Calculations on güggenite (Cu₂MgO₃) with r2SCAN+U yield a density of 5.57 g/cm³ and an energy above competing phases of 19 meV/atom.
Calculations on HfTa₂W₃N₃ [Pmmn] with DFT (r2SCAN) yield a density of 16.52 g/cm³, an energy above competing phases of 64 meV/atom, a cohesive energy of 7.69 eV/atom and a states at Fermi level of 0.25 per eV per atom.
Calculations on ZrTc [Pm3̄m] with DFT (r2SCAN) yield a density of 8.92 g/cm³, an energy above competing phases of -46 meV/atom, a cohesive energy of 6.37 eV/atom and a states at Fermi level of 0.90 per eV per atom.
With DFT (r2SCAN), we obtain for rubidium hexaboride (RbB₆) [Pm3̄m] a density of 3.22 g/cm³, an energy above competing phases of -9 meV/atom, a cohesive energy of 5.42 eV/atom and a states at Fermi level of 0.19 per eV per atom.
Calculations on MgCo₇Pd₂₄ [Pm3̄m] with DFT (r2SCAN) yield a density of 10.84 g/cm³, an energy above competing phases of 35 meV/atom, a cohesive energy of 4.21 eV/atom and a states at Fermi level of 1.13 per eV per atom.
Calculations on Pd2Se3 [Pmmn] with r2SCAN+rVV10 yield a density of 6.38 g/cm³, an energy above competing phases of 74 meV/atom, a cohesive energy of 3.67 eV/atom and a states at Fermi level of 0.13 per eV per atom.
With r2SCAN+rVV10, we obtain for ordered Sn₀.₅Ge₀.₅Te [Pm] a density of 6.13 g/cm³, an energy above competing phases of 34 meV/atom and a cohesive energy of 3.25 eV/atom.
Calculations on ZnSb₂F₈ [C2/m] with DFT (r2SCAN) yield a density of 4.77 g/cm³, an energy above competing phases of 27 meV/atom and a cohesive energy of 3.72 eV/atom.